{"formula": "gas-phase HBr activation by Pt(CH3)2(CO) through oxidative addition to yield PtH(CH3)2Br(CO)", "xc": "ωB97X-D3(BJ)", "Hirshfeld charge on the Pt in the first reactant [e]": 0.26, "Br-H distance (reacting bond in the second reactant) [Å]": 1.42, "Br-H Mayer bond order (reacting bond in the second reactant)": 0.99, "Hirshfeld charge on the Br in the second reactant [e]": -0.10}